Calculated properties

compound, system, theory, remark, "infrared intensity I⊥ (per cell, field perpendicular to the surface plane) [km/mol]"
otherwise bare Si(001)-2×1, "band of the Ge-Cl stretch of Cl bonded to Ge (one mode per cell) at the reacting site before the step H* + Cl* → HCl(g) (at neighbouring atoms of two dimers in one row (Si-H and Ge-Cl)), A_cell = 2.4 nm²", r2SCAN+rVV10, "not checked against measurements; this method's intensities are noisy on Si and Ge, and weak ones by twofold or more", 18
alpha-cristobalite SiO2 (101) surface carrying 4.9 × 10¹⁴ single silanols/cm², "band of the Si-O stretch of OH bonded to Si (mixed with the bend of OH bonded to Si; motion of the slab's own bonds; 2 modes per cell) at the reacting site before the step Mo(CO)6 → Mo(CO)5* + CO, A_cell = 1.6 nm²", rev-vdW-DF2, not checked against measurements, 180